Simulation summary

| compound | symmetry | case | theory | remark | effective mass of electrons [mₑ] |
|---|---|---|---|---|---|
| BaPbSr2Sn4O12 | P4/mmm | - | DFT-PBE | - | 0.19 |
| Be4Zn6SeS3Te6 | Pm | - | DFT-PBE | - | 0.16 |
| Sr2BrCl2I | #187 | - | DFT-r2SCAN | - | 0.47 |
| Al4In2P3As3 | Cm | - | DFT-PBEsol | - | 0.33 |
| GdAl2GaO6 (gadolinium aluminum gallium oxide) | #8 | - | DFT-PBEsol | - | 0.37 |
| anti-litharge copper(I) iodide | - | isolated sheet, N = 2 layers | r2SCAN+D3(BJ) | - | 0.29 |
| ordered Sn0.5Ge2.5N4 | #6 | - | MS2 | - | 0.21 |
| LuNbO4 (lutetium niobate) | #4 | - | DFT-PBEsol | - | 2.15 |
| ordered Ga0.8Al0.2As | #44 | - | DFT-PBEsol | - | 0.04 |
| SnGe2SiO8 | P2 | - | DFT-PBE | - | 0.22 |
| ordered Sn0.05Ge0.05Si0.9 | #8 | - | GFN1-xTB (tight binding) | doubtful: the gap is so narrow that the bands may be inverted | 0.41 |
| InAlGa2As2Sb2 | Pm | - | mBJ | - | 0.12 |
| Ag2Al2SeS3 | #5 | - | DFT-PBEsol | - | 0.18 |
| Zn4Sn2SiGeN8 | #1 | - | DFT-PBE | - | 0.14 |
| HfS3 (hafnium trisulfide) | #11 | isolated sheet, N = 2 layers | optB88-vdW | - | 0.43 |
| Al4AsP3O16 | #82 | - | DFT-PBEsol | - | 0.77 |